{"compound": "NiGe(010)/Ge(001) interface with Te substituted for Ge", "system": "1.55 x 10^14 cm^-2", "method": "r2SCAN", "remark": "a lone dopant may differ; an idealized interface; this method failed its lab check", "energy change on moving the impurity from bulk germanium to the interface [eV]": -1.34, "interfacial segregation energy relative to bulk NiGe [eV]": -0.53, "transfer energy from bulk Ge to bulk NiGe [eV]": -0.81}